DFT results

## MgIrZn<sub>2</sub>O<sub>6</sub> in R3, no. 146, neutral hydrogen interstitial, 40-atom cell
MS-PBEl results
electronic density of states near the Fermi level (within about 0.4 eV): 0.528 states/eV per atom